Calculated properties

aqueous [TiO(C6H5O3)(OH)3]²⁻, distorted octahedral, singlet, ligand bound by 1 carbonyl O and 1 phenolic O; ligand, in any protonation state: maltolate / ωB97M-V/SMD//B3LYP-D4 with no outer waters / q_IAO(Ti) 1.34 e / intrinsic atomic orbital charge on the maltolate ligand -0.64 e / average net charge per OH⁻ ligand from IAO population analysis -0.61 e / partial charge of the oxo oxygen in the intrinsic atomic orbital basis -0.86 e / max q_IAO(H) 0.365 e